Simulation summary

## PtPd2Cu9 (I4/mmm), I4/mmm order with 67% unlike pairs
r2SCAN meta-GGA results
density of states within about 0.4 eV of the Fermi energy: 0.356 states/eV per atom
total energy with respect to the P4/mmm-ordered phase: -3.255 meV per atom